First-principles data

crystal & symmetry & measured & theory & result \\
\hline
As1 Br2 Th2 & No. 164 & - & r²SCAN+rVV10 & DOS at the Fermi level (SOC included) 0.32 per eV per atom \\
V(OH)3 & P-1 & - & r²SCAN+U & avg. Bader charge (V) 2.01 e; avg. Bader charge (O) -1.28 e; avg. Bader charge (H) 0.61 e \\
monoclinic C$_{7}$H$_{13}$NO$_{8}$ & No. 4 & - & r²SCAN+rVV10 & m$_{e}$* (7° from [001]) 4.1 m_0; conduction-band effective mass 7° off the bc-plane normal 10 m_0 \\
hexagonal In$_{2}$ZnS$_{4}$ & No. 164 & In2ZnS4 (phase not stated): band gap = 2.99 eV (single crystal, 91 K) & DFT-HSE06 & calculated VBM–CBM gap 1.01 eV \\
cubic Fe$_{3}$Mn & No. 225 & - & DFT-r2SCAN & real part ε$_{1}$ of the complex permittivity for 633 nm light 0.79; imaginary part of the dielectric function at 633 nm 13 \\
monoclinic VTiMnSe$_{2}$S$_{2}$ & No. 8 & - & DFT-HSE06 & calculated minimum vertical gap between the valence and conduction bands 1.06 eV \\
Sr2MnSi2O7 & P-421m & - & r²SCAN+U & rate of change of the band gap with pressure 3.2 meV/GPa; calculated band-gap deformation potential dE_g/d ln V -0.29 eV; calculated logarithmic volume derivative of the minimum direct bandgap -0.27 eV; d ln μ/d ln V of the magnetic moment μ 0.01; K 90.8 GPa \\
monoclinic CdNa$_{2}$Si$_{2}$S$_{6}$ & No. 9 & - & DFT-r2SCAN & mean atomic volume 23.4 A^3/atom \\
orthorhombic PbSr$_{2}$Se$_{3}$ & No. 71 & - & r²SCAN+rVV10 & number of 6s electrons per lead atom in filled states 2.0; centroid of the occupied Pb 6s PDOS (E$_{VBM}$ = 0) -6.83 eV; number of 6p electrons per lead atom in filled states 1.6; number of 4p electrons per selenium atom in filled states 5.2; centroid of the occupied Se 4p PDOS (E$_{VBM}$ = 0) -1.55 eV \\
MgNi2RhC & P4/mmm & - & DFT-r2SCAN & real part ε$_{1}$ of the complex permittivity for 633 nm light -1.1; imaginary part of the dielectric function at 633 nm 17 \\
GaSe2 & P-1 & - & r²SCAN + spin-orbit coupling & valence-band spin splitting Δ$_{v}$ 0.00 meV; α (VB spin splitting) 0.00 eV Å; conduction-band spin splitting 0.00 meV; spin-splitting coefficient α for conduction electrons 0.00 eV Å \\
monoclinic Al$_{2}$PbGeO$_{6}$ & No. 15 & - & DFT-r2SCAN & number of 4s electrons per germanium atom in filled states 0.5; centroid of the occupied Ge 4s PDOS (E$_{VBM}$ = 0) -7.25 eV; number of 4p electrons per germanium atom in filled states 1.0; centroid of the occupied Ge 4p PDOS (E$_{VBM}$ = 0) -4.16 eV; number of 2p electrons per oxygen atom in filled states 5.1; centroid of the occupied O 2p PDOS (E$_{VBM}$ = 0) -2.34 eV \\
rhombohedral Au$_{3}$Pd$_{3}$Y$_{2}$ & No. 155 & - & DFT-r2SCAN & Y 4d contribution to N(E$_{F}$) in states per eV per Y atom 0.88; Pd 4d contribution to N(E$_{F}$) in states per eV per Pd atom 0.19; Au 5d contribution to N(E$_{F}$) in states per eV per Au atom 0.065 \\
RhZn2Al & I4/mmm & - & DFT-r2SCAN & number of 4d electrons per rhodium atom in filled states 8.7; occupied Rh 4d band center relative to the Fermi level -2.84 eV; number of 3d electrons per zinc atom in filled states 9.9; occupied Zn 3d band center relative to the Fermi level -7.84 eV; number of 3p electrons per aluminum atom in filled states 2.6; occupied Al 3p band center relative to the Fermi level -4.55 eV \\
monoclinic Y$_{6}$Sb$_{5}$Te & No. 12 & - & r²SCAN+rVV10 & g(E$_{F}$) 0.19 per eV per atom \\
orthorhombic HgSr$_{2}$P$_{2}$ & No. 36 & - & r²SCAN+rVV10 & avg. Bader charge (Sr) 1.43 e; avg. Bader charge (Hg) -0.13 e; avg. Bader charge (P) -1.37 e \\
B2 Co3 Sm1 & No. 191 & - & DFT-r2SCAN & ħω_p 3.08 eV; Fermi-surface rms average of v$_{F}$ 3.34 ×10⁵ m/s; product of resistivity and mean free path 19.1 ×10⁻¹⁶ Ω m²; ω$_{p}$,min 2.20 eV; Drude plasma energy (maximum over directions) 4.33 eV; ρλ product along the best axis 9.95 ×10⁻¹⁶ Ω m² \\
monoclinic Y$_{9}$LaSi$_{8}$ & No. 4 & - & DFT-r2SCAN & saturation magnetisation μ_0M_s 0.081 T; spin polarization ratio at the Fermi level 30 % \\
orthorhombic Sn$_{4}$CuNiSr$_{2}$ & No. 38 & - & DFT-r2SCAN & real part ε$_{1}$ of the complex permittivity for 633 nm light 2.2; imaginary part of the dielectric function at 633 nm 13 \\
cubic Cr$_{4}$InAgSe$_{8}$ & No. 216 & - & DFT-r2SCAN & saturation magnetisation μ_0M_s 0.45 T \\
rhombohedral BiLa$_{4}$Te$_{3}$ & No. 166 & - & r²SCAN+rVV10 & heat of formation -1.72 eV per atom \\
monoclinic Cr$_{2}$AlTl$_{2}$Te$_{6}$ & No. 12 & - & r²SCAN+rVV10 & ħω_p 2.09 eV; Fermi-surface rms average of v$_{F}$ 3.90 ×10⁵ m/s; product of resistivity and mean free path 47.1 ×10⁻¹⁶ Ω m²; ω$_{p}$,min 1.95 eV; Drude plasma energy (maximum over directions) 2.25 eV; ρλ product along the best axis 39.2 ×10⁻¹⁶ Ω m² \\
monoclinic BaSiAs$_{2}$ & No. 15 & - & r²SCAN+rVV10 & hull distance 0.0 meV/atom; cohesive energy per atom 4.12 eV per atom; density ρ 4.85 g/cm³ \\
cubic Ti$_2$CrIr & Fm$\bar{3}$m & - & DFT-r2SCAN & shear modulus 86.2 GPa; elastic modulus 224 GPa; Poisson's ratio (μ) 0.30; density ρ 9.79 g/cm³; K 188 GPa; universal elastic anisotropy (A$_{U}$) 0.05 \\